Compound; Space group; Functional; Mean linear thermal expansivity α (r2SCAN+U, T = 300 K) [×10⁻⁶ K⁻¹]; r2SCAN+U mean CLTE, 300 K to 1000 K [×10⁻⁶ K⁻¹]; Average Grüneisen parameter at room temperature (r2SCAN+U); Product of volumetric thermal expansion coefficient and isothermal bulk modulus at room temperature (r2SCAN+U) [MPa/K]; Axial thermal expansivity α_a at room temperature using r2SCAN with a Hubbard U correction [×10⁻⁶ K⁻¹]; α_b at room temperature from r2SCAN+U [×10⁻⁶ K⁻¹]
MgGaTi(PO4)3; R3c; r2SCAN+U, quasi-harmonic to first order; 3.4; 4.8; 0.62; 1.39; 0.5; 0.5